Simulation summary

We ran r2SCAN+rVV10 on one He atom in amorphous SiBCN with 8% H (modelled as Si28B24N54C8H10) (remark: not checked against measurements; the glass is a bond-switching model) and found that its median of E_TS − E_gas for permeation over 5 cells (TS: highest point of the easiest path through the glass, gas: free-gas reference state) is 0.26 eV, its ZPE-corrected permeation barrier (highest point on the lowest-barrier path through the glass, relative to the free gas, median of 5 cells) is 0.31 eV, its median percolation barrier for diffusion through 5 glass cells, each measured from its deepest site is 0.30 eV and its ZPE-corrected E_a for diffusion (energy maximum on the lowest-barrier route through the amorphous solid, relative to the deepest site, median of 5 cells) is 0.33 eV.

When the etch step (*O)(*Si)(*SiH)SiF + HF(g) + H2O(g) → (*O)(*Si)SiF2 + *SiH2 + H2O(g) (HF breaking the Si-Si dimer bond, with H2O as the proton's relay; O inserted in one of its back bonds) on Si(100) 2×1 with both atoms of every dimer bearing one H (lateral cell area of 1.18 nm²) is calculated with transition-state theory on r2SCAN+rVV10 (remark: this method missed its lab check on barriers), the log10 of the rate constant (s⁻¹) from the adsorbed state at 25 °C is -6.0, the log10 of the rate constant (s⁻¹) from the adsorbed state at 250 °C is 1.2 and the log10 of the rate constant (s⁻¹) from the adsorbed state at 600 °C is 5.0.

When the aqueous-phase reaction of Si(OH)2(CH3)(OSiH3) with H2SO4 to form Si(OH)2(CH3)(OS(O)2(OH)) and SiH3(OH) (1 M undissociated species in pure water, implicit solvent only) is calculated with r2SCAN-D4/SMD//B3LYP-D4 (remark: checked against only a few measurements), the change in Gibbs energy on reaction at 25 °C is 9.6 kJ/mol.

When a free-standing (101) film of 8 cation layers cut from polar orthorhombic (Pca21) HfO2 (polar axis c, with 1 × (OH⁻ added on the positive face and H⁺ added on the negative face) per 36 Å² cell) is calculated with r2SCAN+rVV10 (remark: not checked against measurements), the cation Bader charge averaged over cation layer 7 (layer 1 at the positive polar face) is 2.66 e and the cation Bader charge averaged over cation layer 8 (layer 1 at the positive polar face) is 2.60 e.

When substitutional Cl on the O site in amorphous In-Ga-O (In:Ga = 1:5) (O site, d(O–Ga) = 1.91, 2.06, 2.07 Å and d(O–In) = 2.33 Å in the defect-free cell) is calculated with DD-PBE0 (remark: a learned potential made the glass; not checked against measurements; one site in one model; includes a lasting rearrangement of the glass), the O-vacancy filling reaction energy vs. ½Cl2 (q_empty = 0, q_filled = +1, E_F at CBM, favorable below zero) is -1.30 eV and the O-vacancy filling reaction energy vs. ½Cl2 (q_empty = +2, q_filled = +1, E_F at CBM, favorable below zero) is -2.64 eV.

When the gas-phase abstraction Si(CH3)3(N(CH3)2) + H → Si(CH2)(CH3)2(N(CH3)2) + H2 is calculated with ωB97M-V//ωB97X-D3(BJ) (remark: this method missed its lab check on activation energies), the ΔH‡(298 K) relative to separated reactants on the doublet surface is 35.0 kJ/mol.

When wurtzite GaN with Sc on 25% of the cation sites, with the dopants filling adjacent basal planes in turn (stress-free, Ga36Sc12N48 cell, lowest unconstrained path found for polarization reversal in 48 formula units) is calculated with r2SCAN+rVV10, the volume per cation at the transition state is 24.66 Å^3, the axial ratio c/a at the transition state is 1.651 and the calculated energy gap (at the transition state) is 2.48 eV.

We ran LAK ΔSCF on r2SCAN geometries on an O atom (neighbours Ga at 1.86 Å (which has 3 O), Zn at 2.06 Å (5 O), Zn at 2.16 Å (4 O), In at 2.19 Å (5 O); 2.7 Å from the defect) at interstitial H (charge -1; as H on metal; nearest metals Ga at 1.6 Å, Ga at 2.5 Å, In at 2.7 Å, Ga at 3.2 Å and Ga at 3.8 Å) in low-density amorphous structure of InGaZnO4 at 5.24 grams per cubic centimetre (remark: not checked against measurements; a learned potential made the glass; usually not the lowest form at this charge; without the cell's charged background, about 0.2 eV higher per unit of positive charge) and found that its O 1s XPS binding energy shift vs. the mean over O atoms in the defect-free film is -0.74 eV.

When Mn on Ga's site in beta-Ga2O3 [C2/m] (on the Ga site with 6 O neighbours at a mean 2.00 Å, net spin 3 μB at charge +1 and 4 μB at charge 0) is calculated with DFT-r2SCAN, the ΔQ (+1/0) is 1.98 amu^½ Å and the max. atomic displacement, +1/0 is 0.23 Å.

We ran rev-vdW-DF2 on atomic I adsorbed on Si-terminated Mo3Si(110) (remark: this method missed its lab check on binding energies) and found that its harmonic ΔG_ads at 200 °C, 10 Pa is -1.58 eV, its harmonic ΔG_ads at 300 °C, 10 Pa is -1.38 eV and its harmonic ΔG_ads at 400 °C, 10 Pa is -1.18 eV.

When a Ga atom (bonded to 1 H at 1.54 Å and 3 O at 1.81 to 1.87 Å; bonded to the added H; 2.8 Å into the amorphous SiO2 from the interface at the N face (000-1) of GaN) at interstitial H (charge -1; 4.0 Å into the amorphous SiO2 from the interface at the N face (000-1) of GaN) in a stack of polar-oriented GaN with SiO2 overlayers is calculated with PBEsol ΔSCF on HSE06 geometries (remark: atoms' shifts narrowly missed their lab check; one small model of the interface; atoms move off their sites; includes this model's interface dipole), the ΔBE(Ga 2p) vs. the interior average of defect-free GaN is -1.11 eV, the ΔE_init(Ga 2p) relative to the mean binding energy inside defect-free GaN is -2.03 eV and the Ga 2p CLS, final-state term (zero at the mean line inside defect-free GaN) is 0.92 eV.

When CH3O(ads) → CH3(ads) + O(ads) on Si-terminated NiSi2(111) is calculated with RPBE//rev-vdW-DF2, the E_a from the adsorbed reactant is 2.34 eV.